Calculated properties

| Crystal | Space group | Functional | Remark | Maximum local moment m_max [Bohr magnetons] | μ_0M_s [T] | abs((N_↑ − N_↓)/(N_↑ + N_↓)) at EF [%] | Lowest energy among non-FM spin configurations, referenced to FM [meV per magnetic atom] |
|---|---|---|---|---|---|---|---|
| YU2S2 | R-3m | r2SCAN meta-GGA | the magnetic order is undecided | 0.17 | 0.00 | 0.0 | -3.5 |